At the PET-OMAD-S (machine-learned potential) level, the HfTi3Ga2 (010) surface (Pmc2_1) (film thickness 8.3 Å) shows a surface energy of 2.05 J/m². According to HSE, the In2AlSb3 (010) surface (Imm2) (film thickness 6.8 Å) has a surface energy of 0.48 J/m². According to MACE-MPA-0 (machine-learned potential), the Au2Ni3Sn2 (0001) surface (R-3m) (film thickness 13.5 Å) has a surface energy of 1.00 J/m². At the GAM level, the (100) surface of Na2Tl3Br5 (C2/m) (12.7 Å film) (remark: doubtful: it includes the strain energy of another functional's geometry) shows a surface energy of 0.19 J/m². At the HSE level, the Mn3Pt (311) surface (Pm-3m) (film thickness 6.5 Å) (remark: doubtful: it includes the strain energy of another functional's geometry) shows a surface energy of -0.12 J/m². At the SevenNet-0 (machine-learned potential) level, the AcHO2 (100) surface (P2_1/m) (film thickness 17.3 Å) shows a surface energy of 0.42 J/m². According to r2SCAN+rVV10, the ReGaSi (110) surface (P4/nmm) (film thickness 6.7 Å) (remark: doubtful: it includes the strain energy of another functional's geometry) has a surface energy of 2.40 J/m². At the HSE level, the La4AuAg2Ga (10-10) surface (R-3m) (film thickness 6.1 Å) (remark: doubtful: it includes the strain energy of another functional's geometry) shows a surface energy of 0.86 J/m².